Calculated properties

Calculations on a freestanding (112)-oriented tetragonal Hf0.5Zr0.5O2 (P42/nmc) thin film with a thickness of 8 cation layers (Miller indices referred to a 3.6 × 3.6 × 5.2 Å cell, alternating Hf and Zr planes, 3 HCl adsorbed per 37 Å² cell on each surface) with r²SCAN on r²SCAN+rVV10 geometries (remark: not checked against measurements; it may have no barrier to the lower form; only metastable) yield a surface energy per unit area (mean of both faces, relative to the crystal and free HCl at 0 K) of -0.2 J/m2 and an energy with respect to the bulk monoclinic (P21/c) phase and isolated HCl at 0 K of 57.6 meV per cation. With r²SCAN on r²SCAN+rVV10 geometries, we obtain for an unsupported (101) thin film of I41/amd anatase TiO2 with a thickness of 4 metal-atom layers (double-sided adsorption, 1 NH3 per side per (2×1) cell of 39 Å²) (remark: not checked against measurements) a surface energy per unit area (mean of both faces, relative to the crystal and free NH3 at 0 K) of 0.2 J/m2 and a [E(slab + n NH3) − E(bare slab) − n E(NH3)]/n of -1.053 eV. Calculations on a freestanding ZrO2 membrane with (-101) faces and 8 cation layers, derived from the monoclinic P21/c polymorph (F substituted for O at 2 F per O, 2 O replaced per 35 Å² on each face) with r²SCAN+rVV10 (remark: not checked against measurements) yield a surface energy per unit area (mean of both faces, relative to the crystal and free HF and H2O at 0 K) of -0.4 J/m2, an E_rel w.r.t. bulk monoclinic P21/c, HF(g) and H2O(g) at 0 K of -115.0 meV per cation, a reaction energy ΔEr of the pristine film with HF, releasing H2O, per O replaced by 2 F (negative if favourable) of -2.286 eV, an absolute electrostatic potential energy difference between the vacuum regions on either side of the slab of 0.00 eV and a ΔIP vs. bare film (bulk VBM reference, mean of both surfaces) of 1.89 eV. Calculations on a free-standing (010) film of 6 cation layers cut from antipolar orthorhombic (Pbca) HfO2 (indexed on a 10.0 × 5.2 × 5.0 Å cell, bare) with r²SCAN+rVV10 (remark: not checked against measurements) yield a surface energy per unit area (mean of both faces) of 2.2 J/m2, an energy measured from that of the bulk P21/c monoclinic structure of 606.9 meV per cation, a total energy of the corresponding bulk phase relative to the bulk m-phase (P21/c) of 24.0 meV per cation and an absolute electrostatic potential energy difference between the vacuum regions on either side of the slab of 0.00 eV. Calculations on Rh2Si(1 0 1) surface (Pnma, #62) (outer planes as cut: Si/Rh/Rh/Si at depths of 0.0/0.4/1.2/1.5 Å, axes: 5.5 × 3.9 × 7.4 Å) with optB88-vdW//rev-vdW-DF2 (remark: not checked against measurements) yield a surface energy per unit area (at mid-range chemical potentials) of 2.2 J/m2. Calculations on a free-standing (110) film of 7 cation layers cut from zinc blende (F-43m) ZnO (hkl relative to a 4.5 Å × 4.5 Å × 4.5 Å cell, unpassivated) with PBEsol on r²SCAN+rVV10 geometries (remark: not checked against measurements) yield a surface energy per unit area (mean of both faces) of 1.0 J/m2, an energy above the bulk wurtzite phase (P63mc) of 284.2 meV per cation, an energy of the crystal that it was cut from relative to the bulk wurtzite (P63mc) phase of 13.9 meV per cation and an absolute electrostatic potential energy difference between the vacuum regions on either side of the slab of 0.00 eV. With r²SCAN on r²SCAN+rVV10 geometries, we obtain for a freestanding corundum-type Al2O3 (α phase, R-3c) nanosheet with (0001) faces and a thickness of 8 cation layers (indices based on a 4.8 × 4.8 × 13.0 Å unit cell, +2% in-plane biaxial strain, no adsorbates) (remark: not checked against measurements) a surface energy per unit area (mean of both faces, relative to the equally strained crystal) of 1.7 J/m2, an energy relative to the bulk α (corundum, R-3c) phase without strain of 292.7 meV per cation, an energy of the equally strained crystal that it was cut from relative to the bulk α (corundum, R-3c) phase without strain of 27.6 meV per cation and an absolute electrostatic potential energy difference between the vacuum regions on either side of the slab of 0.01 eV. Calculations on a freestanding GaN thin film with (11-20) orientation and 10 cation layers derived from the wurtzite structure (P63mc) (each surface carrying 1 added H2O per 29 Å²) with PBEsol on r²SCAN+rVV10 geometries (remark: the same calculation in r2SCAN+rVV10 missed its lab check) yield a surface energy per unit area (mean of both faces, relative to the crystal and free H2O at 0 K) of 0.7 J/m2 and a [E(slab + n H2O) − E(bare slab) − n E(H2O)]/n of -2.006 eV.